1. K2HoScS4 (P2/m): DFT-r2SCAN effective electron mass in the b direction 0.60 m_0, effective mass m_n* for electrons 2° away from the a axis 0.78 m_0, conduction-band effective mass at 2° from the normal to the (001) plane 1.1 m_0
2. Pb3SnSe4 (P4/mmm, No. 123): r²SCAN+rVV10 closest Sn–Se contact distance 3.01 Å, closest Pb–Se contact distance 3.04 Å
3. Ba2PtO4 (I4/mmm): DFT-r2SCAN interband imaginary permittivity ε″ at 3 eV 0.92, interband imaginary permittivity ε″ at 5 eV 3.6
4. CsRbAs (Pmma, No. 51): r²SCAN+rVV10 magnetization 0.030 T, electron spin polarisation at ε_F -97 %
5. Ba5Zn6 (Cmmm, No. 65): DFT-r2SCAN elastic stiffness constant C11 39.6 GPa, elastic stiffness constant C12 18.5 GPa, elastic stiffness constant C13 18.3 GPa, elastic stiffness constant C22 21.9 GPa, elastic stiffness constant C23 19.0 GPa, elastic stiffness constant C33 35.1 GPa
6. ScRh2Pt (P4/mmm): DFT-r2SCAN mean atomic volume 15.1 Å3/atom
7. Li5Au6Sn (Immm, No. 71): DFT-r2SCAN mean atomic volume 15.8 Å3/atom
8. TbCo4B4 (P42/nmc, No. 137): DFT-r2SCAN average net Bader charge per Tb atom 1.66 e, average net Bader charge per Co atom 0.02 e, average net Bader charge per B atom -0.43 e
9. Sc2Mg2Ag2AuIn (P-4m2): DFT-r2SCAN interband imaginary permittivity ε″ at 0.5 eV 64, interband imaginary permittivity ε″ at 0.75 eV 53, interband imaginary permittivity ε″ at 1 eV 37, interband imaginary permittivity ε″ at 1.25 eV 23, interband imaginary permittivity ε″ at 1.5 eV 15, interband imaginary permittivity ε″ at 2 eV 9.8
10. Ca2Si8PoO20 (I422, No. 97): DFT-r2SCAN electric field gradient V_zz at Po 2.32 ×10²¹ V/m², polonium electric field gradient (EFG) asymmetry parameter 0.00
11. OsC4O4Cl2 (osmium tetracarbonyl dichloride) (P42/mnm, No. 136): r²SCAN+rVV10 shifted to the HSE06 gap threshold energy for direct absorption of 1 per micrometer 3.85 eV, calculated blueshift of the absorption onset from the bandgap 0.17 eV, threshold energy for direct absorption of 10 per micrometer 3.90 eV, linear absorption coefficient (direct transitions, 589 nm) 0.00 per μm, ideal solar cell efficiency η (thickness L = 0.5 μm, direct absorption) 0.2 %
12. KAc5Se8 (I-4, No. 82): r²SCAN+rVV10 hull distance 0.0 meV/atom, cohesive energy (E_coh) 5.31 eV/atom, calculated density 7.26 g cm⁻³, spin-orbit-corrected formation energy per atom -2.326 eV/atom